Calculations on the (001) surface of orthorhombic BaSiO3 (film thickness 6.2 Å) with r2SCAN yield an IP of 5.17 eV.
Calculations on the (11-20) surface of TlCdAsBr6 (P312, #149) (film thickness 13.9 Å) with HISS+SOC yield a theoretical direct band gap of 3.922 eV.
With HSE06, we obtain for the (100) surface of LaSc2Ga4 (Immm) (8.1 Å film) a theoretical bandgap of 0.00 eV.
With PBEsol, we obtain for the (110) surface of CrTiZrN3 (I4mm, #107) (film thickness 6.5 Å) a vacuum work function of 2.90 eV.